Computed values

DFT (PBEsol) gives intermetallic YRuGa (P6̄2m) a formation energy per atom of -0.49 eV atom⁻¹.